Task: estimate the r2SCAN+rVV10 result for gold chloride (AuCl) in I4/mmm, #139.
Answer: density of states within about 0.2 eV of the Fermi energy 0.300 states/eV per atom and average band velocity magnitude at E_F 6.023 10⁵ m/s

Task: estimate the LDA result for ordered TiS1.5Se0.5 in Cm, #8 (remark: doubtful).
Answer: density of states within about 0.2 eV of the Fermi energy 0.363 states/eV per atom

Q: What does revTPSS give for ordered Ta0.5Nb0.5N in P4/mmm, #123?
A: The density of states within about 0.2 eV of the Fermi energy is 0.405 states/eV per atom and the average band velocity magnitude at E_F is 8.532 10⁵ m/s.

Task: estimate the vdW-DF-cx result for B2 TiCo in Pm-3m.
Answer: density of states within about 0.2 eV of the Fermi energy 1.154 states/eV per atom, average band velocity magnitude at E_F 3.227 10⁵ m/s, spin polarization near the Fermi level 8.54 % and maximum local spin moment 0.677 μB

Task: estimate the AM05 result for VWN2 in Pmm2.
Answer: density of states within about 0.2 eV of the Fermi energy 0.444 states/eV per atom and average band velocity magnitude at E_F 4.086 10⁵ m/s

Task: estimate the PBE result for CsCl-type CaTl (shear strain of +3.38% between the [001] and [110] directions).
Answer: density of states within about 0.2 eV of the Fermi energy 0.520 states/eV per atom, average band velocity magnitude at E_F 8.921 10⁵ m/s, energy difference ΔE with respect to the unstrained lattice 3.100 meV per atom and shear stress σ_s 0.967 GPa

Q: What does vdW-DF-cx give for ZnGeN2 in P-6m2, #187 (remark: doubtful)?
A: The density of states within about 0.2 eV of the Fermi energy is 0.331 states/eV per atom.

Task: estimate the r2SCAN result for CdI2-type PtSe2 (under biaxial strain of -4.5% in the (0001) plane, other dimensions fixed).
Answer: density of states within about 0.2 eV of the Fermi energy 0.224 states/eV per atom

Q: What does PBEsol give for Ga3PAsSb in P3m1 (-1.5% biaxial strain in the (0001) plane) (remark: doubtful)?
A: The density of states within about 0.2 eV of the Fermi energy is 0.036 states/eV per atom.

Q: What does PBEsol give for the La-Co-Al compound LaCoAl2 in Cmmm, #65 (ε_biax = +1% in the (001) plane)?
A: The density of states within about 0.2 eV of the Fermi energy is 0.990 states/eV per atom, the energy difference ΔE with respect to the unstrained lattice is 1.705 meV per atom and the average in-plane stress (σ_xx + σ_yy)/2 (tensile > 0) is 1.073 GPa.

Q: What does PBE give for hafnium tungsten antimonide (Hf3W3Sb2) in R32, #155 (cell parameters taken from Ti3W3Sb2)?
A: The density of states within about 0.2 eV of the Fermi energy is 0.395 states/eV per atom.

Q: What does rev-vdW-DF2 give for potassium sodium lead nitride (KNaPbN2) in P-4m2, #115 (-0.75% uniaxial deformation along [110]) (remark: doubtful)?
A: The density of states within about 0.2 eV of the Fermi energy is 0.151 states/eV per atom.

Task: estimate the PBEsol result for GaNbCGe in P3m1, #156 (pressure: 1.5 GPa).
Answer: density of states within about 0.2 eV of the Fermi energy 0.425 states/eV per atom

Q: What does TPSS give for thallium mercury chloride (TlHgCl3) in Pm-3m, #221?
A: The density of states within about 0.2 eV of the Fermi energy is 0.058 states/eV per atom.

Task: estimate the r2SCAN result for titanium aluminum carbide (Ti5Al2C3) in R-3m, #166.
Answer: density of states within about 0.2 eV of the Fermi energy 0.278 states/eV per atom

Task: estimate the PW91 result for lanthanum manganese aluminum oxide (La2MnAlO6) in P4/mmm, #123 (pressure: 12 GPa).
Answer: density of states within about 0.2 eV of the Fermi energy 0.240 states/eV per atom